According to r2SCAN+rVV10, Ge<sub>2</sub>SiAs<sub>3</sub> (C2/m) has a nearest neighbours (Si–Si) of 2.34 Å, a nearest neighbours (Si–As) of 2.41 Å, a nearest neighbours (Ge–As) of 2.44 Å and a nearest neighbours (Ge–Ge) of 2.44 Å.

At the DFT-r2SCAN level, Sr<sub>7</sub>Ge<sub>3</sub>N<sub>2</sub> (Cmmm) shows a nearest neighbours (Sr–N) of 2.42 Å, a nearest neighbours (Ge–Ge) of 3.07 Å and a nearest neighbours (Sr–Ge) of 3.31 Å.

At the DFT-r2SCAN level, κ-Hf<sub>9</sub>W<sub>4</sub>Co shows a nearest neighbours (Hf–Co) of 2.55 Å, a nearest neighbours (W–W) of 2.69 Å and a nearest neighbours (Hf–W) of 2.90 Å.

According to r2SCAN+U, the neptunium vanadium oxide NpV<sub>2</sub>O<sub>6</sub> (C2/m) has a nearest neighbours (V–O) of 1.85 Å and a nearest neighbours (Np–O) of 2.25 Å.